At the DFT (PBE) level, zinc blende aluminum phosphide (+3.6% uniaxial strain along [110]) shows a mh* (harmonic average over directions) of 0.342 m₀, a strain energy of 9.908 meV atom⁻¹ and a σ_uniaxial (tensile > 0) of 4.178 GPa.

At the DFT (PBEsol) level, Zn₆CdO₇ (space group Imm2, No. 44) (+2.4% biaxial strain in the (010) plane, other dimensions held) (remark: doubtful: the gap is so narrow that the bands may be inverted) shows a mh* (harmonic average over directions) of 0.186 m₀.

At the DFT (LDA) level, cesium magnesium fluoride (space group Pm-3m, No. 221) shows a mh* (harmonic average over directions) of 1.303 m₀.

At the r²SCAN+rVV10 level, AlGaMg₃O₆ (space group R3m, No. 160) (remark: doubtful) shows a mh* (harmonic average over directions) of 4.091 m₀.

According to DFT (PBE), SnZn6SeTe6 (space group Cm) has a mh* (harmonic average over directions) of 0.463 m₀.

According to PBE+D3, AlGaS₃ (space group Cm, No. 8) (remark: doubtful) has a mh* (harmonic average over directions) of 1.082 m₀.

According to r²SCAN+D3(BJ)-ATM, GeSi₅N₈ (space group I-4, No. 82) (remark: doubtful) has a mh* (harmonic average over directions) of 1.406 m₀.

According to GLLB-SC, copper indium oxide (space group R-3m, No. 166) (on the lattice of CuRhO2) (remark: doubtful) has a mh* (harmonic average over directions) of 2.293 m₀.

At the DFT (PBE) level, TiSiO4 (space group Pmma) (+1.5% biaxial strain in the (001) plane) (remark: doubtful) shows a mh* (harmonic average over directions) of 1.347 m₀.

At the LAK level, Ag₂BaGeS₄ (space group I-42m, No. 121) shows a mh* (harmonic average over directions) of 0.621 m₀.

According to DFT (PBEsol), InLiSi₂O₆ (space group Pmm2, No. 25) (remark: doubtful) has a mh* (harmonic average over directions) of 1.465 m₀.

According to GLLB-SC, Ga₆P₅As (space group P-4m2, No. 115) (-1% uniaxial strain along [100]) has a mh* (harmonic average over directions) of 0.228 m₀.

At the DFT (PBEsol) level, a free-standing 2D crystal of gallium(II) sulfide (remark: doubtful) shows a mh* (harmonic average over directions) of 3.201 m₀.

At the DFT (PBEsol) level, Rb2ScAgCl6 (space group P4/mmm) (+1% uniaxial strain along [110]) shows a mh* (harmonic average over directions) of 0.812 m₀, a strain energy of 0.218 meV atom⁻¹ and a σ_uniaxial (tensile > 0) of 0.330 GPa.

At the AM05 level, YLaMgO₄ (space group I4mm, No. 107) (remark: doubtful) shows a mh* (harmonic average over directions) of 1.615 m₀.

At the GLLB-SC level, Cu₂AuI₃ (space group P3m1, No. 156) (+1.2% uniaxial strain along [11-20]) shows a mh* (harmonic average over directions) of 0.447 m₀.